ordered Hf0.25Ti0.75 (space group Pm-3m) by PBE → density 7.15 g/cm³, energy above competing phases 85 meV/atom, cohesive energy 5.48 eV/atom, states at Fermi level 1.75 per eV per atom
Tl3VO4 (space group P63mc) by r²SCAN → density 7.24 g/cm³, energy above competing phases 78 meV/atom, cohesive energy 4.39 eV/atom
K2AgBi (space group Cmcm) by r²SCAN+rVV10 → density 4.72 g/cm³, energy above competing phases -17 meV/atom, cohesive energy 2.29 eV/atom
ZrNiGe (space group R3m) by PBE → density 7.46 g/cm³, energy above competing phases 27 meV/atom, cohesive energy 5.67 eV/atom, states at Fermi level 0.13 per eV per atom
LiSb(BO3)2 (space group P63/m) by PBEsol → density 4.05 g/cm³
Bi2U2Ta2O13 (space group P1) by r²SCAN → density 10.25 g/cm³, energy above competing phases 118 meV/atom, cohesive energy 6.31 eV/atom
As2Te10Cl4 (space group P1) by r²SCAN+D4 → density 4.60 g/cm³, energy above competing phases 47 meV/atom
RbSc2Cl6 (space group Fd-3m), NM calculation by r²SCAN → density 2.28 g/cm³, cohesive energy 4.09 eV/atom, states at Fermi level 1.51 per eV per atom
MnGa4 (space group Im-3m) by PBE → density 6.29 g/cm³, energy above competing phases -47 meV/atom, cohesive energy 3.05 eV/atom, states at Fermi level 0.29 per eV per atom
ScVGe (space group I4/mmm) by r²SCAN → density 5.48 g/cm³, cohesive energy 4.85 eV/atom, states at Fermi level 0.643 per eV per atom
Mn5F16 (space group P-1) by r²SCAN+U → density 3.51 g/cm³, energy above competing phases 62 meV/atom
Rb2LaNb2O7Cl (space group P4/mmm) by r²SCAN → density 4.69 g/cm³, energy above competing phases 19 meV/atom, cohesive energy 5.99 eV/atom
SbIF8 (space group P-1) by r²SCAN+rVV10 → density 4.39 g/cm³, energy above competing phases 31 meV/atom, cohesive energy 3.21 eV/atom
LiCaAuC4 (space group C2) by r²SCAN → density 4.06 g/cm³, energy above competing phases 428 meV/atom, cohesive energy 5.21 eV/atom
BaSrSb2As (space group Fmmm) by PBE → density 5.41 g/cm³, cohesive energy 3.20 eV/atom, states at Fermi level 0.31 per eV per atom
NaTlF2 (space group C2/c) by r²SCAN+rVV10 → density 6.45 g/cm³, cohesive energy 3.64 eV/atom
BaAg2MnV2O8 (space group P-3) by r²SCAN+U → density 5.43 g/cm³, energy above competing phases 8 meV/atom
RbAg3Br4 (space group I-42m) by r²SCAN → density 5.03 g/cm³, energy above competing phases 36 meV/atom, cohesive energy 2.64 eV/atom
NbSe2I2 (space group C2/m) by r²SCAN+D4 → density 5.43 g/cm³, energy above competing phases -25 meV/atom
Cs4CrS4 (space group R3c) by PBE → density 3.10 g/cm³, energy above competing phases -76 meV/atom, cohesive energy 3.17 eV/atom
FeHfCl6 (space group R-3) by r²SCAN+rVV10 → density 4.06 g/cm³, cohesive energy 4.20 eV/atom
Ba5Rh5Ga (space group Amm2) by r²SCAN → density 6.63 g/cm³, cohesive energy 3.95 eV/atom, states at Fermi level 0.53 per eV per atom
D019 WCo3 (space group P63/mmc) by PBE → density 12.94 g/cm³, energy above competing phases -65 meV/atom, cohesive energy 5.95 eV/atom, states at Fermi level 0.50 per eV per atom
LuHgBr3 (space group Pm-3m) by r²SCAN → density 6.22 g/cm³, energy above competing phases 167 meV/atom, cohesive energy 3.26 eV/atom